Calculated properties

sodium cerium uranium sulfide (Na2Ce2US6) (C2/m) by r2SCAN+rVV10 => magnetic moment per atom 0.36 μB/atom
rubidium aluminum sulfide (Rb6AlS4) (P6_3mc) by r2SCAN+rVV10 => magnetic moment per atom 0.00 μB/atom
actinium nickel iridium oxide (AcNiIrO6) (P312) by r2SCAN+U => magnetic moment per atom 0.00 μB/atom
lanthanum platinum chloride (La6PtCl11) (C2/m) by r2SCAN+rVV10 => magnetic moment per atom 0.00 μB/atom